First-principles data

* amorphous InGaZnO$_4$ with a low mass density of 4.75 g cm⁻³, O atom (neighbours Ga at 1.80 Å (which has 4 O), Zn at 1.95 Å (4 O), In at 2.13 Å (5 O)), quenched, defect-free, sample ID 7, 1 eV broadening applied, energy calibrant: measured ZnO peak: r2SCAN with a full core hole (remark: such values missed their lab check; a learned potential made the glass) onset of the O K-edge absorption (where the cross-section reaches 0.25 Mb) 531.86 eV, centroid of the O K-edge absorption (over 528 to 548 eV) 538.56 eV, peak energy of the O K-edge absorption (1st of 2 peaks) 535.9 eV, peak energy of the O K-edge absorption (2nd of 2 peaks) 542.0 eV
* amorphous In-Ga-Zn oxide (In:Ga:Zn = 2:1:3), mean spectrum of 56 random O atoms, defect-free, 1 eV broadening, energy scale calibrated to ZnO's measured peak: r2SCAN with half a core hole (remark: such values missed their lab check; a learned potential made the glass) onset of the O K-edge absorption (where the cross-section reaches 0.25 Mb) 531.81 eV, centroid of the O K-edge absorption (over 528 to 548 eV) 538.70 eV, peak energy of the O K-edge absorption (1st of 2 peaks) 534.9 eV, peak energy of the O K-edge absorption (2nd of 2 peaks) 537.9 eV
* amorphous indium gallium oxide with an atomic In:Ga ratio of 1:2, mean spectrum of 8 random O atoms, quenched, defect-free, sample ID 5, 1 eV broadening applied, energy calibrant: measured ZnO peak: r2SCAN with half a core hole (remark: such values missed their lab check; a learned potential made the glass) onset of the O K-edge absorption (where the cross-section reaches 0.25 Mb) 532.03 eV, centroid of the O K-edge absorption (over 528 to 548 eV) 538.84 eV, peak energy of the O K-edge absorption (1st of 2 peaks) 534.3 eV, peak energy of the O K-edge absorption (2nd of 2 peaks) 536.6 eV
* amorphous indium gallium zinc oxide with an atomic ratio of In:Ga:Zn = 1:1:2, O atom (neighbours Ga at 1.82 Å (which has 4 O), Zn at 1.93 Å (4 O), Ga at 1.93 Å (4 O); 2.91 Å from the defect) at an O vacancy (charge 0; the missing O was bonded to 2 In and 1 Ga; nearest metals Ga at 1.5 Å, In at 1.7 Å, In at 2.2 Å, Ga at 3.3 Å and Ga at 3.5 Å), 1 eV broadening, energies calibrated against the measured ZnO peak: r2SCAN with a full core hole (remark: such values missed their lab check; a learned potential made the glass) onset of the O K-edge absorption (where the cross-section reaches 0.25 Mb) 532.14 eV, centroid of the O K-edge absorption (over 528 to 548 eV) 538.84 eV, peak energy of the O K-edge absorption (1st of 2 peaks) 536.1 eV, peak energy of the O K-edge absorption (2nd of 2 peaks) 541.9 eV
* amorphous indium gallium zinc oxide with an atomic ratio of In:Ga:Zn = 3:2:1, O atom (neighbours Ga at 1.84 Å (which has 4 O), Ga at 1.86 Å (4 O), Zn at 2.13 Å (4 O), In at 2.62 Å (6 O)), quenched, defect-free, sample ID 3, 1 eV broadening applied, energy calibrant: measured ZnO peak: r2SCAN with half a core hole (remark: such values missed their lab check; a learned potential made the glass) onset of the O K-edge absorption (where the cross-section reaches 0.25 Mb) 532.45 eV, centroid of the O K-edge absorption (over 528 to 548 eV) 539.11 eV, peak energy of the O K-edge absorption (1st of 3 peaks) 536.6 eV, peak energy of the O K-edge absorption (2nd of 3 peaks) 538.3 eV, peak energy of the O K-edge absorption (3rd of 3 peaks) 545.9 eV
* amorphous In-Zn oxide (In:Zn = 5:1), O atom (neighbours Zn at 1.93 Å (which has 4 O), In at 2.12 Å (6 O), In at 2.15 Å (6 O), Zn at 2.16 Å (5 O)), defect-free, quenched sample 7, 1 eV broadening, energy scale calibrated to ZnO's measured peak: LAK with a full core hole on r2SCAN geometries (remark: such values missed their lab check; a learned potential made the glass) onset of the O K-edge absorption (where the cross-section reaches 0.25 Mb) 531.76 eV, centroid of the O K-edge absorption (over 528 to 548 eV) 538.46 eV, peak energy of the O K-edge absorption (1st of 3 peaks) 533.5 eV, peak energy of the O K-edge absorption (2nd of 3 peaks) 536.7 eV, peak energy of the O K-edge absorption (3rd of 3 peaks) 539.5 eV
* amorphous indium gallium zinc oxide with an atomic ratio of In:Ga:Zn = 3:1:2, O atom (neighbours Ga at 1.90 Å (which has 5 O), Zn at 1.99 Å (4 O), Zn at 2.08 Å (5 O), In at 2.48 Å (6 O)), quenched, defect-free, sample ID 5, 1 eV broadening applied, energy calibrant: measured ZnO peak: LAK with a full core hole on r2SCAN geometries (remark: such values missed their lab check; a learned potential made the glass) onset of the O K-edge absorption (where the cross-section reaches 0.25 Mb) 532.17 eV, centroid of the O K-edge absorption (over 528 to 548 eV) 538.57 eV, peak energy of the O K-edge absorption (1st of 2 peaks) 534.2 eV, peak energy of the O K-edge absorption (2nd of 2 peaks) 536.8 eV
* amorphous indium gallium oxide with an atomic In:Ga ratio of 1:5, O atom (neighbours Ga at 1.86 Å (which has 5 O), Ga at 1.89 Å (3 O), In at 2.11 Å (5 O); 2.44 Å from the defect) at an O vacancy (charge 0; the missing O was bonded to 3 Ga; nearest metals Ga at 1.4 Å, Ga at 1.6 Å, Ga at 2.8 Å, Ga at 3.2 Å and Ga at 3.4 Å), 1 eV broadening, energies calibrated against the measured ZnO peak: r2SCAN with half a core hole (remark: such values missed their lab check; a learned potential made the glass) onset of the O K-edge absorption (where the cross-section reaches 0.25 Mb) 532.36 eV, centroid of the O K-edge absorption (over 528 to 548 eV) 539.21 eV, peak energy of the O K-edge absorption (1st of 4 peaks) 534.7 eV, peak energy of the O K-edge absorption (2nd of 4 peaks) 536.5 eV, peak energy of the O K-edge absorption (3rd of 4 peaks) 540.6 eV, peak energy of the O K-edge absorption (4th of 4 peaks) 545.4 eV
* amorphous indium gallium oxide with an atomic In:Ga ratio of 2:1, O atom (neighbours In at 2.05 Å (which has 6 O), In at 2.08 Å (6 O), In at 2.10 Å (6 O)), quenched, defect-free, sample ID 2, 1 eV broadening applied, energy calibrant: measured ZnO peak: LAK with a full core hole on r2SCAN geometries (remark: such values missed their lab check; a learned potential made the glass) onset of the O K-edge absorption (where the cross-section reaches 0.25 Mb) 531.27 eV, centroid of the O K-edge absorption (over 528 to 548 eV) 538.47 eV, peak energy of the O K-edge absorption (1st of 4 peaks) 532.6 eV, peak energy of the O K-edge absorption (2nd of 4 peaks) 536.1 eV, peak energy of the O K-edge absorption (3rd of 4 peaks) 538.3 eV, peak energy of the O K-edge absorption (4th of 4 peaks) 545.1 eV
* amorphous indium zinc oxide with an atomic In:Zn ratio of 1:5, random O atom, without defects: LAK with a full core hole on r2SCAN geometries (remark: such values missed their lab check; a learned potential made the glass) onset of the O K-edge absorption (where the cross-section reaches 0.25 Mb, with 1 eV broadening, calibrated to ZnO's measured peak, mean over 48 sites) 531.77 eV, onset of the O K-edge absorption (where the cross-section reaches 0.25 Mb, with 1 eV broadening, calibrated to ZnO's measured peak, lowest of 48 sites) 531.12 eV, onset of the O K-edge absorption (where the cross-section reaches 0.25 Mb, with 1 eV broadening, calibrated to ZnO's measured peak, highest of 48 sites) 532.44 eV, scatter (1σ) of the onset of the O K-edge absorption (over 48 sites) 0.32 eV, onset of the O K-edge absorption (where the cross-section reaches 0.25 Mb, with 1 eV broadening, calibrated to ZnO's measured peak, mean over the 6 sites where it's bonded to 2 In and 2 Zn) 531.63 eV, onset of the O K-edge absorption (where the cross-section reaches 0.25 Mb, with 1 eV broadening, calibrated to ZnO's measured peak, mean over the 4 sites where it's bonded to 1 In and 2 Zn) 531.31 eV
* amorphous indium gallium zinc oxide with an atomic ratio of In:Ga:Zn = 2:3:1, O atom (neighbours Ga at 1.92 Å (which has 4 O), Ga at 2.15 Å (5 O), In at 2.17 Å (5 O), In at 2.26 Å (6 O)), quenched, defect-free, sample ID 7, 1 eV broadening applied, energy calibrant: measured ZnO peak: LAK with a full core hole on r2SCAN geometries (remark: such values missed their lab check; a learned potential made the glass) onset of the O K-edge absorption (where the cross-section reaches 0.25 Mb) 532.02 eV, centroid of the O K-edge absorption (over 528 to 548 eV) 538.59 eV, peak energy of the O K-edge absorption (1st of 4 peaks) 533.5 eV, peak energy of the O K-edge absorption (2nd of 4 peaks) 537.8 eV, peak energy of the O K-edge absorption (3rd of 4 peaks) 541.8 eV, peak energy of the O K-edge absorption (4th of 4 peaks) 546.4 eV
* amorphous In-Ga-Zn oxide (In:Ga:Zn = 1:3:2), O atom (of a hydroxyl; neighbours Ga at 1.91 Å (which has 5 O), Zn at 2.07 Å (5 O); H at 0.971 Å; 0.97 Å from the defect) at interstitial H (charge +1; as a hydroxyl; nearest metals Ga at 2.3 Å, Ga at 2.4 Å, Zn at 2.5 Å, Zn at 2.9 Å and Ga at 3.1 Å), 1 eV broadening, energy scale calibrated to ZnO's measured peak: r2SCAN with half a core hole (remark: such values missed their lab check; a learned potential made the glass; includes a lasting rearrangement of the glass) onset of the O K-edge absorption (where the cross-section reaches 0.25 Mb) 534.39 eV, centroid of the O K-edge absorption (over 528 to 548 eV) 540.23 eV, peak energy of the O K-edge absorption (1st of 3 peaks) 536.7 eV, peak energy of the O K-edge absorption (2nd of 3 peaks) 539.7 eV, peak energy of the O K-edge absorption (3rd of 3 peaks) 542.1 eV
* amorphous gallium zinc oxide with an atomic Ga:Zn ratio of 1:1, O atom (neighbours Ga at 1.91 Å (which has 5 O), Zn at 1.96 Å (4 O), Zn at 1.97 Å (4 O), Zn at 2.29 Å (4 O)), quenched, defect-free, sample ID 3, 1 eV broadening applied, energy calibrant: measured ZnO peak: LAK with a full core hole on r2SCAN geometries (remark: such values missed their lab check; a learned potential made the glass) onset of the O K-edge absorption (where the cross-section reaches 0.25 Mb) 532.25 eV, centroid of the O K-edge absorption (over 528 to 548 eV) 538.47 eV, peak energy of the O K-edge absorption (the only peak) 534.6 eV
* amorphous gallium zinc oxide with an atomic Ga:Zn ratio of 5:1, O atom (neighbours Ga at 1.81 Å (which has 4 O), Ga at 1.82 Å (4 O), Zn at 2.09 Å (4 O)), quenched, defect-free, sample ID 8, 1 eV broadening applied, energy calibrant: measured ZnO peak: LAK with a full core hole on r2SCAN geometries (remark: such values missed their lab check; a learned potential made the glass) onset of the O K-edge absorption (where the cross-section reaches 0.25 Mb) 532.43 eV, centroid of the O K-edge absorption (over 528 to 548 eV) 538.78 eV, peak energy of the O K-edge absorption (1st of 2 peaks) 534.5 eV, peak energy of the O K-edge absorption (2nd of 2 peaks) 538.4 eV
* amorphous indium zinc oxide with an atomic In:Zn ratio of 1:1, O atom (neighbours Zn at 2.06 Å (which has 4 O), Zn at 2.17 Å (5 O), In at 2.22 Å (6 O), In at 2.29 Å (6 O), In at 2.29 Å (6 O)), quenched, defect-free, sample ID 6, 1 eV broadening applied, energy calibrant: measured ZnO peak: r2SCAN with half a core hole (remark: such values missed their lab check; a learned potential made the glass) onset of the O K-edge absorption (where the cross-section reaches 0.25 Mb) 531.99 eV, centroid of the O K-edge absorption (over 528 to 548 eV) 538.33 eV, peak energy of the O K-edge absorption (1st of 3 peaks) 534.1 eV, peak energy of the O K-edge absorption (2nd of 3 peaks) 536.6 eV, peak energy of the O K-edge absorption (3rd of 3 peaks) 539.3 eV